DFT results

Ru6CoAg in P4/mmm, Zn atom occupying an Ag lattice site (Zn_Ag), 1/4 substitution by r2SCAN+SOC => mean density of states in a window of roughly ±0.4 eV centred on EF 1.234 states/eV per atom
Mo3Ir2Ni in Amm2 by HSE06 => mean density of states in a window of roughly ±0.4 eV centred on EF 0.646 states/eV per atom